Simulation summary

formula, functional, remark, result
Fd-3m YRh2(111) on P63/mmc Lu(0001), r2SCAN+rVV10, -, ideal work of separation (W_sep) 3.40 J/m²; d_min (film–substrate) 2.49 Å; contact potential difference V_CPD -0.228 eV
NbP(101)/Au(111) junction, r2SCAN+rVV10, -, ideal work of separation (W_sep) 2.43 J/m²; d_min (film–substrate) 2.36 Å; contact potential difference V_CPD -0.868 eV
P63/mmc Os(0001) on P63/mmc Re(0001), r2SCAN+rVV10, -, ideal work of separation (W_sep) 7.03 J/m²; d_min (film–substrate) 2.70 Å; contact potential difference V_CPD 0.340 eV
Ir2P(100)/CaGa2As2(10-14) junction, r2SCAN+rVV10, -, d_min (film–substrate) 2.42 Å; interface dipole Δ 1.62 eV
W3Co/a-HfSiO4, r2SCAN meta-GGA, a learned potential made the glass, work function of the separated electrode 4.24 eV; unrelaxed W_sep 1.75 J/m²
"LaCuO2(11-20)/monoclinic ZrO2(110), fit 2", r2SCAN+rVV10 with HSE06 band edges, -, valence band offset of LaCuO2 with respect to ZrO2 1.17 eV; conduction band offset of LaCuO2 with respect to ZrO2 -0.218 eV
ZnF2(100)/SrS(100) junction, r2SCAN+rVV10, -, ideal work of separation (W_sep) 0.602 J/m²; d_min (film–substrate) 2.36 Å; interface dipole Δ 2.09 eV
Fm-3m Au(111) on P21/m ZrS3(001), r2SCAN+rVV10, -, d_min (film–substrate) 2.77 Å; interface dipole Δ 0.381 eV
CdSiAs2(101)/Rh2S3(100), r2SCAN+rVV10 with HSE06 band edges, -, valence band offset of CdSiAs2 with respect to Rh2S3 0.266 eV; conduction band offset of CdSiAs2 with respect to Rh2S3 0.575 eV
bilayer CuC6N6H4O2, r2SCAN+rVV10, this method failed a lab check: normal stiffness, normal stiffness 70.7 GPa/nm
chalcopyrite magnesium silicon arsenide, r2SCAN meta-GGA, -, shear modulus of elasticity 32 GPa; elastic modulus (E) 83 GPa
SnTe(111)/rhombohedral Ga2O3(0001) junction, r2SCAN+rVV10, -, ideal work of separation (W_sep) 0.657 J/m²; d_min (film–substrate) 2.28 Å; interface dipole Δ 0.290 eV